We ran MACE-MPA-0 (machine-learned potential) on trigonal AlBiHRb [P3m1] and found that its volume is 28.8 Å3/atom. We ran SevenNet-l3i5+D3(BJ) (machine-learned potential) on Cs3GaF6 [I4/mmm] and found that its elastic stiffness constant C11 is 38.38 GPa, its elastic stiffness constant C12 is 6.80 GPa, its elastic stiffness constant C13 is 24.13 GPa, its elastic stiffness constant C33 is 65.82 GPa and its elastic stiffness constant C44 is 7.35 GPa. We ran r2SCAN on cubic CoCr3 [Pm-3n] (uniaxial ε_[001] = +1.6%, ε_⊥ = 0) (remark: doubtful) and found that its local orbital moment on the most magnetic species is 0.064 Bohr magnetons, its strain energy per atom is 4.387 meV per atom and its tension-positive uniaxial stress is 7.689 GPa. When CdI2-type vanadium ditelluride is calculated with rev-vdW-DF2 (remark: doubtful), the magnetocrystalline anisotropy per atom (positive favours an easy axis over an easy plane) is -0.209 meV per atom and the magnetocrystalline anisotropy energy density (positive for an easy axis) is -1.351 MJ/m³.